Calculated properties

At the DD-r2SCAN level, C_O in β-gallium oxide (C2/m, #12) (oxygen site having 3 gallium neighbours, mean distance 1.87 Å, excess of spin-up over spin-down worth 0 μB at charge +2 and 1 μB at charge +1, charge +2 relaxed to a metastable form) (remark: one charge is never the lowest (negative U); a lower electronic state was found; such barriers missed their lab check, and real ones can be far lower) shows a classical barrier to electron trapping by the defect in charge state +2, from configuration-coordinate curves of 0.56 eV and a Marcus barrier height for electron trapping at the defect with charge +2 of 0.57 eV.
At the RPBE//r2SCAN+rVV10 level, the reaction Br* + H* → HBr(g) (recombinative desorption) at two neighbouring top atoms (Si-Br and Si-H) on 4H-SiC(0001) with all other surface sites terminated by H (0.98 nm² surface cell) (remark: not checked against measurements) shows a reaction energy to the separated products of 3.43 eV.
At the HSE06 ΔSCF on r2SCAN geometries level, a Ga atom (neighbours O at 1.85, 1.85, 1.90 and 1.90 Å; nearest metal Zn at 2.87 Å; 2.46 Å from the defect) at interstitial H (charge +1; as a hydroxyl; nearest metals Zn at 2.3 Å, Zn at 2.4 Å, Ga at 2.5 Å, Ga at 2.8 Å and In at 3.2 Å) in InGaZnO4 (amorphous, quench rate = 270 K/ps) (remark: not checked against measurements; a learned potential made the glass; without the cell's charged background, about 0.2 eV higher per unit of positive charge) shows a Ga 2p core-level shift (CLS) from the mean Ga binding energy in the pristine film of 0.63 eV.
According to ωB97X-D3(BJ), the gas-phase reaction HN(CH3)2 + Si(NH2)4 → NH3 + Si(NH2)3(N(CH3)2) (second reactant: a molecular model of an amino group; surface modeled: silicon nitride) has a newly formed H–N bond distance in product 1 of 1.01 Å, a Mayer bond order between the newly bonded H and N atoms in the first product of 1.00, a r(Si–N) for the bond formed in the second product of 1.72 Å, a second-product Mayer bond order for the newly created Si–N bond of 1.11 and a Hirshfeld partial charge q(Si) in the second product of 0.47 e.
According to r2SCAN+rVV10, the band of the O-H stretch of hydrogen-bonded OH bonded to Si (the higher in wavenumber of 2 such; one mode per cell) at the reacting site after the step O-H* + HfCp(NMe2)3 → O-Hf(C5H5)(NMe2)2* + HNMe2 on α-cristobalite SiO2(101) with 4.9 single silanols per nm² (1.6 nm² cell) (remark: such values missed their lab check in r2SCAN+rVV10; the product may have lower forms; rough for a hydrogen-bonded group) has a fundamental frequency in the Morse oscillator model of 3316 cm⁻¹.
At the harmonic transition-state theory on rev-vdW-DF2 level, the reaction Al(N(CH3)2)3* + TaCl5* → Al(N(CH3)2)3Cl* + TaCl4* on Al-terminated Al3Ta(110) (remark: this method missed its lab check on barriers; the program warned about an electronic state) shows a log10 of the reverse rate constant in s⁻¹ at 300 °C, per site at unit coverages of -2.5.
At the hybrid DFT (HSE06) level, near-interface H interstitial in Si4O5N2/Si(001) (site in a-Si4O5N2 at 4.3 Å from interface no. 1, bound to 1 N in the +1 state and to 1 Si in the -1 state) (remark: one site in one model; one charge is only metastable; this method missed its lab check) shows a thermodynamic transition level ε(+1/0) relative to the Si valence band maximum of 1.74 eV, a (+1/0) charge transition level below the CBM of Si of -0.62 eV, a (+1/0) charge transition level above the VBM of amorphous Si4O5N2 of 4.10 eV, a thermodynamic transition level (+1/0), energy below the conduction band minimum of amorphous Si4O5N2 of 1.90 eV, a thermodynamic transition level ε(0/-1) relative to the Si valence band maximum of -0.43 eV and a (0/-1) charge transition level below the CBM of Si of 1.56 eV.
At the B3LYP-D4/C-PCM level, the GaAs model cluster Ga(OH)2(H2O)-AsH2 at the first transition state of its gallium–arsenic bond cleavage by HF in aqueous medium (3 further explicit waters, etchant at 1 mol/L, a path on which the metal first binds the new group; at this point: Ga-F forms) shows a d(Ga–As) for the bond to the leaving group of 2.419 Å, an abs(ν_imag) of 129 cm⁻¹, a bond-forming Ga–F distance of 2.384 Å and an attack angle relative to the bond to the leaving group of 85 °.
At the harmonic transition-state theory on RPBE//rev-vdW-DF2 level, the formation of CF3C(O)CC(CF3)O* and H* from an adsorbed hfac ligand on the Rh(111) facet (hfac: hexafluoroacetylacetonate) shows a log10(k1/s⁻¹), forward step, T = 200 °C of 6.2, a log10(k1/s⁻¹), forward step, T = 300 °C of 7.5, a log10(k1/s⁻¹), forward step, T = 400 °C of 8.4 and a log10 of the reverse rate constant in s⁻¹ at 300 °C, per site at unit coverages of 4.7.
At the ωB97X-D3(BJ) level, the transition state of the gas-phase reaction Hf(CH3)2Cp2 + SiH3OH → Hf(OSiH3)(CH3)Cp2 + CH4 (singlet path; second reactant: a molecular model of a lone silanol, in its smallest model; surface modeled: silica) shows a r(H–C) for the bond being formed of 1.54 Å and a BO_Mayer(H–C) of the forming bond of 0.29.
According to rev-vdW-DF2 on r2SCAN+rVV10 geometries, one CH4 molecule in hydrogenated amorphous silicon carbonitride (SiCN:H) with 39% H (modelled as Si36N22C28H54) (remark: not checked against measurements; the glass is a bond-switching model) has a solution energy at the most stable site (relative to the free gas, negative if bound, median of 5 cells) of -0.28 eV.
According to ωB97M-V//PBE0-D3(BJ), the gas-phase reaction MoHCl3(thf)2 → MoCl2(thf)2 + HCl (thf: tetrahydrofuran) (remark: not checked against measurements) has a ΔrH(298 K) of 92.9 kJ mol⁻¹, a ΔG (298 K, 1 bar) of 44 kJ mol⁻¹, a ΔG (500 K, 1 bar) of 11 kJ mol⁻¹ and a ΔG (700 K, 1 bar) of -21 kJ mol⁻¹.
At the r2SCAN (VASP) level, Sn on In's site at the coherent twin boundary on (111) in indium phosphide (F-43m, #216) (rotational twin, +1 charge state, energy zero at its bulk site on the lower-energy side of the polar interface) (remark: not checked against measurements; uncertain by about 0.005 eV from the potential step across the fault) shows a segregation energy E_seg (negative if favourable) in locally hexagonal stacking, 1.3 Å from the fault centre on the anion-face side of 0.016 eV, an E_seg (cubic stacking, 2.1 Å from the fault midplane toward the cation face) of -0.001 eV, a site energy at 4.7 Å from the fault center toward the anion face (cubic stacking) of 0.016 eV and an E_seg (cubic stacking, 5.6 Å from the fault midplane toward the cation face) of -0.001 eV.
At the HSE06-D3(BJ)//r2SCAN+rVV10 level, the etch step (*O)(*Si)(*SiF)SiF + HF(g) → (*O)(*Si)SiF2 + *SiHF (HF breaking the Si-Si dimer bond; O inserted in one of its back bonds) on Si(100)-(2×1), with one F on each dimer atom (1.18 nm² cell) (remark: r2SCAN+rVV10 missed its lab check on barriers) shows an intrinsic activation barrier (referenced to the adsorbed reactants) of 1.60 eV, an E(TS) − E(separated reactants) of 1.33 eV and a reverse barrier of 3.10 eV.
At the RPBE//rev-vdW-DF2 level, CH3CH2CH3 adsorbed on Mo(110) (remark: the same calculation in rev-vdW-DF2 missed its lab check) shows an adsorption energy E_ads (negative = bound) of 0.26 eV and a formation energy w.r.t. CH4(g) + H2(g) of 1.87 eV.
At the rev-vdW-DF2 level, splitting of chemisorbed OSiO into adsorbed SiO and an oxygen adatom on Si-terminated NiSi2(111) shows a length of the breaking O-Si bond in the transition state of 2.89 Å, a transition-state imaginary-mode wavenumber with immobile slab atoms, sign dropped of 188 cm⁻¹, a net Bader charge of the adsorbate at the transition state of -1.91 e and a ZPE difference between transition state and initial state of -0.06 eV.
According to r2SCAN+rVV10, non-polar orthorhombic (Pbcn) HfO2 with Si on 12.5% of the cation sites, with the dopants filling adjacent cation planes in turn, normal to the polar phase's a axis (fully relaxed Hf28Si4O64 supercell) (remark: not checked against measurements) has a shortest lattice parameter of the pseudocubic cell of 4.821 Å, an intermediate pseudocubic lattice constant of 5.151 Å and a long-axis lattice parameter of the pseudocubic cell of 5.579 Å.
At the r2SCAN ΔSCF on r2SCAN+rVV10 geometries level, an I atom (in ISi; bonded to Si) of reacted SiI4 (split into ISi (on Ru) and 3 × I (on Ru)) on pristine RuAl(110) (at a coverage of 1.00/nm²) (remark: its lab check passed, but had no case like this; other products may be lower; a charge-transfer final state, so the main line may lie higher) shows a binding energy of the I 3d5/2 photoemission line (zero at the Fermi level, calibrated using one measured line) of 619.62 eV.
According to r2SCAN+rVV10, a wurtzite-phase Al0.75Sc0.25N (0001) layer between two grounded Ta-terminated TaN (111) contacts (monodomain ordered-alloy ferroelectric (zigzag minority-cation chains) 8 cation layers thick, B1 TaN constrained to its in-plane lattice, abrupt interfaces) (remark: not checked against measurements) has a bulk ⟨Δz⟩ (mean out-of-plane polar cation–anion offset) of 0.55 Å.
At the LAK on r2SCAN geometries level, an O atom (bonded to 1 Ga and 2 Zn; 2.40 Å from the defect) at interstitial H (charge +1; as a hydroxyl; nearest metals Ga at 2.4 Å, Zn at 2.6 Å, Zn at 2.8 Å, Ga at 2.8 Å and In at 3.0 Å) in amorphous In-Ga-Zn oxide (In:Ga:Zn = 1:1:2) (remark: such values missed their lab check; a learned potential made the glass) shows a ¹⁷O NMR quadrupolar coupling parameter C_Q of 4.87 MHz.
At the transition-state theory on RPBE//r2SCAN+rVV10 level, the reaction CH3(g) + H* → CH4(g) (abstraction by a radical) at a surface N adatom on H-covered GaN(0001) surface with (2×2) periodicity and N adatoms (surface cell area 1.05 nm²) (remark: r2SCAN+rVV10 missed its lab check on barriers; a higher saddle may lie on the way; the barrier may be largely the molecule's release from another site) shows a log10 of the reaction rate per free site in s⁻¹ from the gas at 1 Torr and 700 °C of 1.9, a log10 of the reaction rate per free site in s⁻¹ from the gas at 1 Torr and 900 °C of 2.3 and a log10 of the reaction rate per free site in s⁻¹ from the gas at 1 Torr and 1100 °C of 2.7.
At the scalar-relativistic Hartree-Fock level, an isolated neutral K–Pb atom pair (most stable electronic state found, E = 0 for the dissociated atoms) (remark: not checked against measurements; lacks spin-orbit coupling, which matters here) shows an interaction potential at an internuclear distance of 1 Å of 194.5 eV, an interaction potential at an internuclear distance of 1.1 Å of 133.1 eV, an interaction potential at an internuclear distance of 1.2 Å of 92.66 eV, an interaction potential at an internuclear distance of 1.3 Å of 65.27 eV, an interaction potential at an internuclear distance of 1.4 Å of 46.34 eV and an interaction potential at an internuclear distance of 1.5 Å of 33.13 eV.
According to DFT (PBEsol), a rutile cell of 16 TiO2 formula units with substitution of 1 Sc for Ti and 1 F for O (energetically most favorable arrangement found, stress-free monoclinic cell (Cm), referred to ideal rutile axes with a ≤ b) (remark: not checked against measurements; functionals disagree on how polar it is; undoped rutile TiO2 comes out much too soft; includes local shifts around the defects) has a site-averaged Ti polar displacement δa of 0.006 Å, a mean Ti polar displacement along the b axis of 0.006 Å and an average c-axis polar displacement of titanium atoms of 0.044 Å.
According to ωB97M-V/SMD//B3LYP-D4 with 12 explicit outer waters, the reaction [Ru(H2O)6]³⁺ + C10H8N2 ⇌ [Ru(C10H8N2)(H2O)4]³⁺ + 2 H2O in aqueous solution (ligand, in any protonation state: 2,2′-bipyridine) (remark: this method missed its lab check; the method's mean absolute error on like measurements is 1.8 log units) has a log10 of the association constant at 25 °C of 17.4 and a ΔG° of reaction at 25 °C of -99.4 kJ mol⁻¹.
According to rev-vdW-DF2//r2SCAN+rVV10, Ti(OiPr)4 adsorbed on bare bixbyite In2O3(111) (intact molecule, surface coverage 0.56 nm^-2) (remark: not checked against measurements) has an adsorption energy (negative if bound) of -2.41 eV.
According to scalar-relativistic r2SCAN, an isolated pair of neutral P and Rh atoms (lowest electronic state found, positive if the Rh end is positive) has a dipole moment μ at an interatomic distance of 0.5 Å of 0.21 D, a dipole moment μ at an interatomic distance of 0.6 Å of 4.08 D, a dipole moment μ at an interatomic distance of 0.7 Å of 1.91 D, a dipole moment μ at an interatomic distance of 0.8 Å of 2.04 D, a dipole moment μ at an interatomic distance of 0.9 Å of 3.95 D and a dipole moment μ at an interatomic distance of 1 Å of 3.09 D.
At the transition-state theory on rev-vdW-DF2//r2SCAN+rVV10 level, the reaction [C6H6N]* + Ru(cymene)(chd) → [C6H6N]Ru(cymene)* + chd (Ru(cymene)(chd) = (1,3-cyclohexadiene)(p-cymene)ruthenium) at a full inhibitor layer of aniline (bound by aniline → C6H6N* + ½ H2; 1.9 per nm²), less one molecule per cell, on bare Ru(0001) slab (supercell area 1.57 nm², p_gas = 10 Pa) (remark: not checked against measurements; crowded by its periodic images; from a constrained structure, not a true saddle; with estimated vibrations) shows a log10(k/s⁻¹) from the adsorbed state at 250 °C of -3.6.
At the PBE0-D3(BJ)//ωB97X-D3(BJ) level, the gas-phase ion-pair formation e⁻ + ZnCl2(NMe3) → ZnCl(NMe3)⁺ + Cl⁻ + e⁻ (remark: not checked against measurements) shows a thermodynamic threshold (T = 0 K) of 6.86 eV.
At the transition-state theory on r2SCAN on r2SCAN+rVV10 geometries level, one He atom in SiCO glass without hydrogen (carbon content 9 at.%, represented by Si42C10O64) (remark: not checked against measurements; the glass is a bond-switching model; uncertain by an order of magnitude or more; a real film may be far more permeable; in some cells the top is approximate, as no saddle converged) shows a median log10 gas permeability over 5 cells (mol·m⁻¹·s⁻¹·Pa⁻¹, dilute limit, 25 °C) of -15.9, a median log10 gas permeability over 5 cells (mol·m⁻¹·s⁻¹·Pa⁻¹, dilute limit, 200 °C) of -14.8, a median log10 gas permeability over 5 cells (mol·m⁻¹·s⁻¹·Pa⁻¹, dilute limit, 400 °C) of -14.2 and a median log10 gas permeability over 5 cells (mol·m⁻¹·s⁻¹·Pa⁻¹, dilute limit, 900 °C) of -13.6.
According to DFT (PBEsol), tetragonal (P42/nmc) HfO2 with Mg on 3.12% of the cation sites and compensating vacancies on 1.56% of the O sites (clamped to the polar phase's (111) plane at 0% biaxial strain, in its own lowest orientation, one quasi-random Hf31MgO63 cell) (remark: the same calculation in r2SCAN+rVV10 missed its lab check; the tetragonal cell is distorted, and is tetragonal only on average) has an energy above the polar Pca2_1 film of 46.2 meV per formula unit.
According to PBE0-D3(BJ)//ωB97X-D3(BJ), the gas-phase dissociation TeHMe → TeMe + H (remark: not checked against measurements) has a BDE(0 K) of 2.62 eV.
At the r2SCAN + Boltzmann transport level, half-Heusler MgPtSb (F-43m) (remark: this method missed its lab check) shows a phonon-limited electron mean free path at 295 K, calculated as ρλ divided by the phonon-limited resistivity of 9.91 nm and a current-weighted average mean free path of electrons at 295 K of 10.5 nm.